Relaxed structures from a DFT study of interstitial O near the interface of amorphous HfO2 on amorphous SiO2

They can include metastable forms and reference structures, such as a clean host or a free molecule. Learned potentials proposed many of the starting structures, and made any amorphous part.

A periodic cell (Hf40O151Si35), relaxed in HSE06:
226
Lattice="11 0 0 0 11 0 0 0 24.3671" pbc="T T T"
O 7.021 3.707 0.101
Hf 8.034 7.38 0.148
Si 7.983 2.395 0.201
Hf 3.336 10.784 0.221
O 1.198 3.296 0.572
O 0.815 8.768 0.57
O 7.02 1.278 0.937
Hf 4.333 7.615 0.899
O 9.299 2.824 1.086
Hf 10.586 4.642 1.141
O 6.24 8.057 1.208
O 1.659 0.285 1.277
O 9.025 8.725 1.402
Hf 10.837 10.429 1.392
O 8.722 5.854 1.502
Hf 7.265 10.102 1.479
O 3.491 9.316 1.849
O 3.999 0.913 1.872
O 9.012 0.154 1.973
Hf 2.244 2.121 2.064
O 0.655 5.87 2.286
O 4.16 3.397 2.531
O 3.445 6.728 2.478
Hf 5.651 1.971 2.705
O 0.152 1.375 2.911
O 5.842 10.811 2.93
O 7.376 3.023 2.985
O 0.194 9.125 2.993
Hf 9.236 1.884 3.106
O 9.817 4.129 3.222
Hf 7.907 4.974 3.222
Hf 1.62 7.623 3.228
O 7.539 9.144 3.299
O 1.501 3.45 3.408
Hf 9.33 8.287 3.41
Hf 3.73 10.471 3.493
O 5.987 5.516 3.634
Hf 4.016 5.106 3.682
O 2.542 1.018 3.91
Hf 0.39 4.976 4.326
O 8.346 6.674 4.341
O 8.181 0.59 4.364
O 10.914 7.095 4.401
O 2.756 8.77 4.441
O 5.34 1.694 4.629
O 2.192 5.978 4.588
Hf 6.672 10.1 4.846
Hf 1.115 1.962 4.988
O 9.995 2.319 5.166
O 4.683 10.174 5.209
O 3.889 3.893 5.323
O 9.28 9.084 5.311
O 7.653 4.431 5.437
O 6.143 8.176 5.45
O 4.483 6.294 5.568
O 0.282 0.158 5.704
Hf 6.549 6.23 5.697
O 1.278 3.867 5.813
O 10.182 5.287 6.021
Hf 9.198 0.334 6.081
Hf 4.115 8.372 6.124
Hf 9.825 7.288 6.213
Hf 4.445 2.2 6.342
O 2.424 1.635 6.61
Hf 9.087 3.611 6.574
Hf 2.752 5.144 6.584
O 7.3 10.648 6.691
O 8.051 6.783 7.066
O 0.46 8.025 7.124
O 8.376 1.828 7.153
O 2.766 9.707 7.34
Hf 0.812 10.066 7.25
O 3.149 7.012 7.442
O 4.887 0.555 7.534
O 5.918 2.876 7.584
O 9.797 10.309 7.77
O 3.426 3.671 7.93
O 5.071 8.738 7.889
O 0.006 3.039 8.003
O 1.26 5.487 8.026
O 5.834 5.763 8.07
Hf 6.766 0.968 8.227
Hf 1.826 2.231 8.494
O 8.801 4.243 8.483
O 0.877 0.455 8.705
Hf 1.665 7.391 8.786
Hf 4.021 10.321 8.933
Hf 7.786 6.031 8.957
Hf 5.119 3.993 9.226
Hf 10.817 4.614 9.235
O 9.791 6.484 9.234
Hf 4.893 7.35 9.322
O 3.321 1.25 9.498
O 8.432 1.106 9.646
O 0.413 8.92 9.575
O 6.096 10.437 9.599
O 3.176 8.47 9.652
Hf 10.084 10.795 9.746
O 6.924 7.595 9.805
O 3.795 5.767 9.921
O 5.973 2.19 10.032
O 6.874 4.614 10.183
O 1.377 3.501 10.277
O 1.052 6.236 10.475
Hf 7.977 2.899 10.567
O 9.045 9.257 10.653
O 9.846 3.669 10.887
Hf 10.388 7.657 10.876
O 3.989 3.605 10.97
Hf 7.039 9.346 11.009
O 10.821 0.867 11.18
O 3.893 10.561 11.249
O 5.107 8.301 11.272
Hf 4.192 1.644 11.379
Hf 2.563 5.008 11.404
Hf 0.269 2.587 11.919
O 8.94 6.603 11.852
Si 4.155 9.271 12.177
O 7.355 10.852 12.218
O 2.386 1.895 12.361
O 7.851 2.411 12.422
O 0.362 7.854 12.541
O 5.433 1.524 12.886
O 1.005 4.321 12.963
O 3.38 5.735 13.031
O 7.258 8.144 13.005
O 2.892 8.693 12.991
Si 6.999 1.176 13.056
Si 8.397 6.977 13.303
O 5.209 9.65 13.388
O 0.357 1.934 13.823
Si 1.883 1.453 13.875
O 1.99 10.878 14.003
O 7.706 5.788 14.144
Si 0.096 7.567 14.093
Si 6.054 8.471 14.085
O 5.231 7.135 14.242
O 9.697 4.162 14.321
O 9.495 7.645 14.272
Si 0.296 4.561 14.449
Si 4.235 5.871 14.373
Si 2.29 9.362 14.357
O 7.413 1.015 14.612
O 5.043 4.489 14.63
O 0.543 6.137 14.649
O 2.844 2.175 14.932
O 0.947 8.668 14.899
Si 8.438 4.76 15.171
O 8.001 9.506 15.314
O 6.709 8.916 15.524
O 3.383 9.318 15.539
Si 7.976 0.094 15.785
O 7.264 3.812 15.792
O 3.461 6.196 15.774
O 0.782 3.938 15.864
Si 5.648 3.87 16.005
O 9.498 0.399 16.188
O 5.024 2.405 16.328
Si 3.454 2.019 16.421
O 9.166 5.486 16.413
O 3.097 0.546 16.946
Si 3.428 9.978 17.011
O 7.111 0.255 17.117
O 0.564 1.583 17.081
Si 1.058 3.125 17.226
O 5.125 4.819 17.231
Si 4.197 6.16 17.223
O 2.668 3.062 17.394
O 5.246 7.36 17.51
Si 10.208 0.862 17.557
O 4.901 9.944 17.558
Si 8.965 5.818 17.97
O 2.492 9.092 17.977
O 7.59 6.569 18.14
Si 6.274 10.393 18.17
O 9.35 1.977 18.369
O 3.068 6.44 18.355
O 10.19 6.715 18.49
O 0.32 3.687 18.57
Si 6.424 7.516 18.609
O 6.997 9.025 18.634
O 10.425 10.645 18.601
O 8.835 4.478 18.846
Si 2.652 7.874 19.034
Si 9.85 3.289 19.175
O 6.027 0.329 19.448
O 1.255 7.662 19.75
Si 10.71 7.311 19.889
O 5.944 7.062 20.092
Si 9.937 10.275 20.107
O 3.715 8.357 20.169
O 9.931 8.677 20.266
O 8.455 10.821 20.391
Si 7.056 0.565 20.651
O 7.279 2.146 20.789
O 9.751 3.021 20.781
O 10.502 6.223 21.079
Si 4.766 7.543 21.093
O 10.926 10.974 21.183
Si 8.389 2.92 21.662
O 3.953 6.293 21.715
O 7.798 4.369 22.044
O 6.372 10.985 21.983
O 5.438 8.512 22.226
Si 0.446 0.369 22.65
O 1.014 1.9 22.607
O 1.012 7.553 22.635
O 5.193 4.232 22.689
Si 10.656 6.608 22.651
O 2.591 4.139 22.779
Si 3.875 5.159 22.882
Si 6.158 9.758 22.976
O 1.744 10.313 22.956
O 8.54 2.09 23.063
O 9.392 7.447 23.128
Si 6.671 4.648 23.18
Si 1.976 2.837 23.526
O 6.739 6.174 23.61
Si 1.595 8.715 23.554
O 10.773 5.365 23.692
O 3.191 8.635 23.847
O 7.51 9.364 23.779
O 10.47 0.064 23.866
O 3.101 1.841 24.136
O 5.274 10.317 24.229
O 3.912 5.934 24.288

A periodic cell (Hf40O151Si35), relaxed in HSE06:
226
Lattice="11 0 0 0 11 0 0 0 24.3671" pbc="T T T"
O 7.05 3.657 0.044
Hf 8.023 7.358 0.148
Si 8.021 2.357 0.169
Hf 3.399 10.784 0.243
O 1.203 3.302 0.583
O 7.07 1.249 0.924
Hf 4.356 7.571 0.896
O 0.995 8.708 0.862
O 9.317 2.791 1.082
Hf 10.565 4.612 1.154
O 6.253 8.041 1.174
O 1.763 0.294 1.41
O 9.008 8.69 1.42
O 8.695 5.836 1.508
Hf 7.288 10.1 1.476
Hf 10.91 10.527 1.614
O 3.667 9.355 1.811
O 4.071 0.952 1.857
O 9.001 0.124 2.061
Hf 2.354 2.194 2.056
O 0.628 5.867 2.274
O 4.144 3.416 2.529
O 3.409 6.742 2.458
Hf 5.67 1.975 2.728
O 5.865 10.845 2.945
O 0.092 1.276 2.974
O 7.37 3.047 2.968
Hf 9.186 1.889 3.136
Hf 1.54 7.641 3.149
O 0.127 9.175 3.13
O 9.788 4.129 3.223
Hf 7.885 4.996 3.236
O 7.477 9.125 3.297
O 1.436 3.438 3.373
Hf 9.27 8.295 3.42
Hf 3.725 10.492 3.466
O 5.961 5.532 3.63
Hf 3.989 5.147 3.68
O 2.576 1.085 3.905
Hf 0.361 4.983 4.318
O 2.737 8.787 4.349
O 8.122 0.619 4.385
O 8.308 6.685 4.361
O 10.862 7.089 4.37
O 5.336 1.736 4.639
O 2.151 5.993 4.564
Hf 6.647 10.096 4.855
Hf 1.088 1.951 4.963
O 9.959 2.328 5.163
O 4.654 10.189 5.189
O 3.841 3.911 5.301
O 9.203 9.101 5.327
O 7.624 4.442 5.442
O 6.094 8.174 5.449
O 4.436 6.303 5.544
O 0.244 0.168 5.721
Hf 6.508 6.232 5.716
O 1.244 3.865 5.794
O 10.156 5.299 6.017
Hf 9.159 0.346 6.09
Hf 4.059 8.387 6.079
Hf 9.789 7.298 6.197
Hf 4.4 2.228 6.328
O 2.381 1.653 6.602
Hf 9.068 3.624 6.579
Hf 2.708 5.162 6.559
O 7.26 10.664 6.701
O 8.023 6.802 7.061
O 0.419 8.042 7.105
O 8.338 1.849 7.151
O 2.717 9.728 7.301
Hf 0.76 10.082 7.279
O 3.11 7.03 7.414
O 4.849 0.581 7.502
O 5.872 2.909 7.567
O 5.02 8.765 7.846
O 9.744 10.336 7.784
O 3.385 3.703 7.91
O 10.95 3.075 7.992
O 1.222 5.504 8.016
O 5.808 5.786 8.026
Hf 6.719 1.004 8.212
Hf 1.776 2.272 8.466
O 8.76 4.266 8.486
O 0.823 0.5 8.712
Hf 1.63 7.41 8.761
Hf 7.761 6.055 8.944
Hf 3.978 10.344 8.891
Hf 5.075 4.025 9.208
Hf 10.781 4.647 9.235
O 9.763 6.514 9.231
Hf 4.855 7.378 9.277
O 3.277 1.285 9.444
O 0.392 8.957 9.541
O 8.386 1.153 9.642
O 3.138 8.49 9.614
O 6.043 10.466 9.561
Hf 10.029 10.853 9.749
O 6.885 7.624 9.762
O 3.768 5.795 9.893
O 5.926 2.229 10.01
O 6.824 4.655 10.172
O 1.34 3.549 10.264
O 1.037 6.287 10.477
Hf 7.923 2.94 10.568
O 9.013 9.286 10.627
O 9.797 3.711 10.89
Hf 10.376 7.707 10.861
O 3.939 3.646 10.964
Hf 6.996 9.363 10.954
O 10.764 0.922 11.189
O 5.059 8.328 11.22
O 3.819 10.58 11.19
Hf 4.105 1.67 11.326
Hf 2.561 5.078 11.423
O 8.956 6.63 11.848
Hf 0.238 2.643 11.899
Si 4.104 9.297 12.123
O 7.306 10.888 12.141
O 2.327 1.906 12.334
O 7.763 2.444 12.422
O 0.305 7.945 12.547
O 5.34 1.547 12.818
O 1.023 4.387 12.942
O 7.205 8.158 12.896
Si 6.896 1.189 12.99
O 3.454 5.871 13.005
O 2.857 8.716 12.96
Si 8.367 7.041 13.269
O 5.166 9.708 13.311
Si 1.822 1.451 13.844
O 0.328 2.023 13.812
O 1.835 10.87 13.923
Si 6.099 8.628 14.049
O 7.71 5.839 14.115
Si 0.015 7.639 14.093
O 9.672 4.169 14.283
O 9.407 7.801 14.255
Si 2.234 9.387 14.318
Si 0.263 4.591 14.41
Si 4.298 6.004 14.365
O 5.316 7.279 14.368
O 7.204 0.919 14.549
O 5.067 4.59 14.594
O 0.405 6.178 14.611
O 2.836 2.085 14.906
O 0.941 8.654 14.922
Si 8.424 4.789 15.13
O 6.979 9.333 15.19
O 9.341 10.851 15.426
O 3.355 9.411 15.47
Si 7.692 10.767 15.534
O 7.257 3.83 15.736
O 0.776 3.965 15.813
O 3.49 6.269 15.763
Si 5.644 3.901 15.949
O 5.022 2.43 16.245
Si 3.468 2.004 16.39
O 9.128 5.533 16.378
O 9.878 10.419 16.682
O 0.534 1.517 16.882
O 3.18 0.555 17.016
Si 3.518 9.987 16.962
O 7.345 0.079 17.064
Si 1.031 3.062 17.12
O 5.112 4.805 17.202
Si 4.219 6.167 17.214
O 2.637 3.038 17.328
O 5.058 9.926 17.314
O 5.309 7.324 17.532
Si 10.408 0.647 17.647
Si 8.975 5.721 17.966
O 2.64 9.09 17.965
Si 6.373 10.324 18.09
O 9.39 1.769 18.252
O 7.635 6.495 18.267
O 3.101 6.437 18.357
O 0.291 3.543 18.489
O 10.232 6.546 18.535
O 8.803 4.292 18.686
Si 6.449 7.445 18.673
O 6.993 8.96 18.686
O 10.86 10.748 18.91
Si 2.699 7.875 19.031
Si 9.819 3.116 19.059
O 6.094 0.32 19.314
O 1.272 7.691 19.697
Si 10.748 7.261 19.879
O 5.932 6.991 20.139
O 3.736 8.34 20.196
O 9.926 8.619 20.198
Si 10.03 10.224 20.204
O 8.538 10.819 20.247
Si 7.111 0.503 20.542
O 9.733 2.909 20.677
O 7.272 2.079 20.769
O 10.601 6.222 21.118
Si 4.76 7.501 21.13
O 10.837 10.79 21.469
Si 8.401 2.855 21.614
O 3.916 6.266 21.735
O 6.443 10.842 21.834
O 7.816 4.31 21.985
O 5.447 8.443 22.271
O 5.207 4.203 22.648
O 0.988 1.851 22.671
Si 10.649 6.613 22.691
Si 0.424 0.328 22.842
O 2.588 4.105 22.77
O 0.972 7.589 22.798
Si 3.884 5.114 22.885
Si 6.19 9.727 22.936
O 8.591 2.05 23.029
Si 6.696 4.605 23.131
O 9.361 7.445 23.103
O 1.727 10.289 23.163
Si 1.964 2.824 23.541
O 6.772 6.125 23.578
O 10.736 5.354 23.714
Si 1.62 8.68 23.749
O 7.522 9.357 23.78
O 3.232 8.591 23.868
O 10.483 0.08 24.09
O 5.297 10.396 24.117
O 3.1 1.855 24.167
O 3.944 5.864 24.302

A periodic cell (Hf40O151Si35, charge -1, net moment 1 μB), relaxed in HSE06:
226
Lattice="11 0 0 0 11 0 0 0 24.3671" pbc="T T T"
O 7.019 3.662 0.06
Si 7.994 2.364 0.191
Hf 8.04 7.333 0.197
Hf 3.338 10.771 0.22
O 1.206 3.26 0.56
O 0.84 8.76 0.625
O 7.035 1.251 0.929
Hf 4.34 7.604 0.89
O 9.3 2.794 1.083
Hf 10.582 4.594 1.178
O 6.251 8.006 1.219
O 1.677 0.287 1.287
O 9.036 8.691 1.437
Hf 10.852 10.444 1.441
O 8.705 5.802 1.525
Hf 7.284 10.085 1.499
O 3.521 9.314 1.836
O 4.016 0.914 1.854
O 9.013 0.138 2.009
Hf 2.268 2.128 2.073
O 0.632 5.864 2.292
O 4.157 3.396 2.517
O 3.448 6.715 2.453
Hf 5.662 1.966 2.693
O 0.144 1.377 2.904
O 5.877 10.82 2.923
O 7.385 3.017 2.991
O 0.2 9.139 3.026
Hf 9.23 1.877 3.146
O 9.818 4.101 3.243
Hf 1.629 7.619 3.212
Hf 7.906 4.976 3.279
O 7.547 9.123 3.318
O 1.492 3.459 3.392
Hf 9.348 8.299 3.461
Hf 3.749 10.468 3.482
Hf 4.025 5.109 3.686
O 5.994 5.508 3.66
O 2.555 1.027 3.9
Hf 0.377 4.99 4.339
O 8.207 0.593 4.403
O 8.396 6.663 4.37
O 10.944 7.105 4.427
O 2.778 8.765 4.385
O 5.341 1.706 4.608
O 2.198 5.985 4.564
Hf 6.712 10.081 4.87
Hf 1.123 1.993 4.979
O 9.969 2.338 5.233
O 4.732 10.132 5.155
O 3.861 3.9 5.304
O 9.298 9.082 5.372
O 7.637 4.422 5.492
O 6.2 8.147 5.493
O 0.275 0.19 5.589
O 4.482 6.275 5.581
O 1.26 3.893 5.806
Hf 6.544 6.208 5.804
O 10.158 5.269 6.028
Hf 4.151 8.352 6.116
Hf 9.187 0.399 6.173
Hf 9.847 7.271 6.236
Hf 4.457 2.229 6.321
O 2.435 1.7 6.574
Hf 2.745 5.167 6.59
Hf 9.055 3.608 6.658
O 7.33 10.647 6.697
O 8.088 6.815 7.104
O 0.45 8.091 7.143
O 2.836 9.641 7.068
Hf 0.926 10.1 7.076
O 8.34 1.84 7.29
O 4.853 0.54 7.442
O 3.147 7.013 7.468
O 5.857 2.902 7.603
O 10.099 10.578 7.834
O 3.397 3.74 7.944
O 5.047 8.806 7.884
O 1.201 5.53 7.97
O 5.883 5.814 8.038
O 0.053 2.992 8.075
Hf 6.648 0.874 8.324
Hf 1.895 2.232 8.531
O 1.605 0.211 8.613
O 8.819 4.307 8.552
Hf 1.614 7.405 8.793
Hf 3.729 10.449 8.835
Hf 7.808 6.139 9.013
Hf 5.143 4.023 9.235
Hf 10.867 4.632 9.258
O 9.831 6.519 9.277
Hf 4.868 7.489 9.345
O 8.004 10.637 9.359
O 3.545 1.502 9.499
O 3.101 8.555 9.592
O 0.366 8.877 9.665
O 5.617 10.648 9.749
O 6.931 7.748 9.763
Hf 10.059 10.656 9.848
O 8.9 1.471 9.949
O 3.853 5.822 9.947
O 6.197 2.283 10.033
O 6.835 4.79 10.238
O 1.476 3.565 10.283
O 1.113 6.211 10.46
Hf 7.981 3.141 10.718
Hf 7.07 9.562 10.845
O 0.203 0.923 10.851
O 4.09 3.642 11.036
O 9.931 3.752 10.952
Hf 10.422 7.605 10.99
O 9.192 9.222 11.041
O 5.068 8.448 11.249
Hf 4.232 1.623 11.421
Hf 2.673 5.058 11.432
O 3.612 10.645 11.415
Hf 0.36 2.577 11.839
O 8.919 6.522 11.856
Si 4.123 9.357 12.218
O 7.349 10.986 12.164
O 2.444 1.948 12.402
O 7.84 2.559 12.553
O 0.48 7.608 12.624
O 7.254 8.206 12.909
O 5.458 1.607 12.951
O 0.995 4.313 13.031
O 3.489 5.884 13.037
Si 7.023 1.257 13.086
O 2.951 8.634 13.082
Si 8.353 7.03 13.257
O 5.199 9.771 13.403
O 0.312 1.816 13.697
Si 1.85 1.385 13.836
O 1.96 10.813 13.98
O 7.669 5.851 14.126
Si 6.179 8.682 14.069
Si 0.071 7.505 14.16
O 9.463 7.735 14.216
O 9.62 4.177 14.381
Si 4.341 6.067 14.382
O 5.37 7.332 14.381
Si 2.277 9.313 14.394
Si 0.229 4.528 14.474
O 7.487 0.931 14.602
O 5.072 4.635 14.636
O 0.422 6.09 14.824
O 0.924 8.629 14.935
O 2.746 2.074 14.966
Si 8.357 4.822 15.173
O 7.074 9.369 15.234
O 3.32 9.307 15.626
Si 7.659 10.821 15.732
O 0.683 3.786 15.841
O 7.211 3.838 15.79
O 3.539 6.34 15.787
Si 5.595 3.909 15.986
O 4.951 2.446 16.253
O 9.188 10.844 16.298
Si 3.418 1.976 16.42
O 8.966 5.64 16.43
O 0.327 1.353 16.876
O 6.763 0.218 17.012
O 3.224 0.509 17.031
Si 0.91 2.87 17.137
Si 3.361 9.924 17.105
Si 4.301 6.222 17.218
O 5.029 4.766 17.259
O 2.508 2.888 17.403
O 5.559 7.221 17.407
Si 10.021 0.588 17.475
O 4.777 9.662 17.772
Si 8.973 5.717 18.028
O 2.329 9.145 18.074
Si 6.164 10.311 18.178
O 9.162 1.733 18.261
O 3.247 6.612 18.379
O 0.192 3.373 18.505
O 10.315 6.445 18.536
O 7.08 9.031 18.546
O 7.776 6.564 18.609
O 10.414 10.527 18.634
O 8.754 4.261 18.668
Si 6.527 7.514 18.664
Si 9.703 3.04 19.059
Si 2.628 7.931 19.112
O 5.983 0.231 19.473
O 1.27 7.519 19.805
Si 10.725 7.166 19.916
O 5.84 7.193 20.088
Si 9.911 10.149 20.129
O 9.922 8.541 20.232
O 3.608 8.454 20.306
O 8.427 10.705 20.422
Si 7.026 0.457 20.665
O 9.652 2.856 20.678
O 7.207 2.042 20.803
O 10.497 6.135 21.147
Si 4.688 7.581 21.141
O 10.883 10.855 21.221
Si 8.34 2.829 21.634
O 3.912 6.276 21.694
O 7.775 4.295 21.989
O 6.337 10.899 21.998
O 5.408 8.449 22.322
O 0.985 1.858 22.597
Si 0.419 0.323 22.666
O 5.187 4.229 22.659
Si 10.644 6.575 22.702
O 0.996 7.523 22.683
O 2.581 4.109 22.768
Si 3.86 5.141 22.866
O 8.544 2.041 23.049
Si 6.155 9.703 23.031
O 1.724 10.284 22.975
Si 6.676 4.614 23.147
O 9.391 7.434 23.162
Si 1.966 2.798 23.507
O 6.786 6.134 23.584
Si 1.584 8.693 23.589
O 10.754 5.332 23.737
O 3.184 8.62 23.847
O 7.522 9.33 23.808
O 10.461 0.039 23.901
O 3.108 1.804 24.081
O 3.918 5.922 24.266
O 5.285 10.281 24.278

A periodic cell (Hf40O151Si35, charge -2), relaxed in HSE06:
226
Lattice="11 0 0 0 11 0 0 0 24.3671" pbc="T T T"
O 7.041 3.674 0.045
Si 8.003 2.37 0.191
Hf 8.067 7.336 0.204
Hf 3.375 10.788 0.216
O 1.245 3.258 0.556
O 0.849 8.776 0.602
O 7.043 1.263 0.926
Hf 4.356 7.61 0.899
O 9.319 2.801 1.066
O 1.706 0.294 1.247
Hf 10.593 4.607 1.181
O 6.272 8.002 1.21
O 9.052 8.7 1.433
Hf 10.876 10.464 1.435
O 8.731 5.806 1.517
Hf 7.3 10.096 1.501
O 3.55 9.322 1.836
O 4.032 0.926 1.856
O 9.025 0.148 1.981
Hf 2.269 2.117 2.088
O 0.66 5.857 2.287
O 4.169 3.4 2.539
O 3.464 6.714 2.45
Hf 5.68 1.979 2.725
O 0.163 1.348 2.837
O 5.889 10.828 2.929
O 7.407 3.033 2.975
O 0.237 9.149 3.01
Hf 9.264 1.892 3.126
O 9.836 4.107 3.227
Hf 1.657 7.619 3.225
Hf 7.918 4.992 3.312
O 7.565 9.133 3.316
O 1.499 3.434 3.415
Hf 9.379 8.318 3.454
Hf 3.775 10.467 3.493
Hf 4.037 5.11 3.713
O 6.003 5.526 3.676
O 2.563 1.01 3.894
Hf 0.396 4.983 4.345
O 8.232 0.6 4.363
O 8.438 6.693 4.351
O 10.973 7.113 4.415
O 2.824 8.763 4.384
O 5.395 1.737 4.638
O 2.208 5.984 4.56
Hf 6.735 10.085 4.879
Hf 1.193 1.996 5.033
O 10.037 2.338 5.186
O 4.757 10.166 5.179
O 3.895 3.921 5.335
O 9.349 9.107 5.352
O 7.669 4.459 5.458
O 6.203 8.155 5.507
O 4.461 6.318 5.586
O 0.346 0.195 5.653
O 1.295 3.909 5.821
Hf 6.521 6.213 5.843
O 10.175 5.278 6.006
Hf 9.242 0.399 6.11
Hf 9.86 7.275 6.219
Hf 4.159 8.395 6.151
Hf 4.574 2.264 6.399
O 2.514 1.725 6.589
Hf 9.07 3.592 6.64
Hf 2.764 5.191 6.614
O 7.413 10.594 6.682
O 8.3 1.84 7.13
O 8.104 6.828 7.087
O 2.845 9.709 7.061
O 0.451 8.099 7.152
Hf 0.914 10.114 7.193
O 4.988 0.606 7.538
O 3.165 7.044 7.518
O 5.86 3.138 7.599
O 5.055 8.871 7.924
O 10.07 10.674 7.856
O 0.033 3.002 8.029
O 3.359 3.78 7.977
O 1.188 5.559 7.969
O 5.854 5.913 7.991
Hf 6.88 0.641 8.463
Hf 1.899 2.268 8.514
O 8.812 4.297 8.509
O 1.633 0.25 8.668
Hf 1.583 7.418 8.826
Hf 3.764 10.508 8.841
Hf 7.77 6.119 8.986
Hf 10.837 4.631 9.249
O 7.898 10.05 9.228
Hf 5.102 4.02 9.28
O 9.782 6.499 9.314
Hf 4.805 7.471 9.325
O 3.533 1.547 9.486
O 3.057 8.598 9.582
O 0.275 8.888 9.642
O 8.489 1.389 9.67
O 6.829 7.596 9.878
Hf 9.809 10.617 9.857
O 5.616 10.691 9.899
O 3.812 5.821 9.98
O 6.029 2.312 10.1
O 6.835 4.741 10.169
O 1.431 3.545 10.267
O 1.083 6.213 10.471
Hf 7.981 3.042 10.588
O 10.875 0.922 10.889
O 9.906 3.745 10.908
Hf 6.994 9.421 10.912
Hf 10.384 7.595 11.014
O 4.021 3.646 11.113
O 9.15 9.161 11.156
O 4.986 8.419 11.257
Hf 4.304 1.623 11.377
O 3.565 10.665 11.427
Hf 2.62 5.041 11.469
Hf 0.307 2.551 11.816
O 8.938 6.482 11.936
O 7.406 10.922 12.134
Si 4.071 9.37 12.21
O 2.393 1.902 12.346
O 7.928 2.476 12.455
O 0.462 7.628 12.644
O 5.516 1.576 12.932
O 7.214 8.158 12.937
Si 7.084 1.214 13.023
O 0.963 4.321 13.005
O 3.436 5.886 13.075
O 2.912 8.653 13.094
Si 8.346 7.018 13.306
O 5.187 9.761 13.378
O 0.297 1.845 13.705
Si 1.833 1.391 13.799
O 1.903 10.821 14.029
Si 6.139 8.672 14.079
O 7.647 5.864 14.199
Si 0.049 7.507 14.175
O 9.443 7.75 14.263
O 9.591 4.159 14.369
Si 0.2 4.517 14.448
Si 4.302 6.063 14.405
O 5.318 7.337 14.416
Si 2.243 9.32 14.408
O 7.537 0.911 14.559
O 5.058 4.642 14.655
O 0.386 6.078 14.815
O 2.755 2.082 14.921
O 0.913 8.611 14.972
Si 8.35 4.798 15.192
O 7.041 9.37 15.235
O 3.313 9.304 15.623
Si 7.659 10.82 15.705
O 0.663 3.783 15.819
O 7.199 3.819 15.809
O 3.507 6.319 15.819
Si 5.584 3.907 15.995
O 4.933 2.447 16.258
O 9.179 10.822 16.305
Si 3.397 1.977 16.385
O 9 5.575 16.456
O 0.309 1.353 16.864
O 6.761 0.242 16.981
O 3.195 0.513 17.006
Si 0.89 2.871 17.112
Si 3.357 9.931 17.095
Si 4.289 6.215 17.235
O 5.035 4.768 17.277
O 2.488 2.888 17.372
O 5.533 7.237 17.409
Si 10.01 0.585 17.468
O 4.777 9.695 17.763
Si 8.975 5.705 18.046
O 2.341 9.145 18.076
Si 6.172 10.335 18.152
O 9.15 1.736 18.251
O 3.247 6.603 18.409
O 0.176 3.378 18.484
O 7.084 9.047 18.512
O 10.31 6.446 18.553
O 7.767 6.574 18.568
Si 6.525 7.533 18.644
O 10.416 10.536 18.633
O 8.743 4.267 18.726
Si 9.699 3.033 19.062
Si 2.636 7.937 19.121
O 6.003 0.245 19.455
O 1.271 7.539 19.806
Si 10.728 7.175 19.926
O 5.86 7.22 20.08
Si 9.923 10.159 20.131
O 9.923 8.55 20.235
O 3.619 8.464 20.309
O 8.437 10.71 20.423
Si 7.035 0.461 20.66
O 9.671 2.825 20.678
O 7.216 2.045 20.801
Si 4.707 7.593 21.14
O 10.512 6.144 21.156
O 10.902 10.867 21.212
Si 8.357 2.821 21.635
O 3.934 6.282 21.682
O 7.807 4.294 21.976
O 6.34 10.896 21.985
O 5.426 8.455 22.32
O 1.013 1.869 22.586
O 5.218 4.243 22.639
Si 0.448 0.332 22.658
Si 10.676 6.586 22.711
O 1.031 7.529 22.674
O 2.611 4.116 22.762
Si 3.888 5.149 22.858
O 8.548 2.033 23.047
Si 6.181 9.705 23.032
O 1.751 10.29 22.951
Si 6.707 4.626 23.133
O 9.426 7.448 23.173
Si 2.002 2.799 23.503
O 6.825 6.147 23.556
Si 1.611 8.708 23.58
O 10.788 5.337 23.734
O 3.209 8.631 23.847
O 7.55 9.335 23.799
O 10.486 0.053 23.887
O 3.157 1.798 24.033
O 3.951 5.932 24.254
O 5.322 10.284 24.283
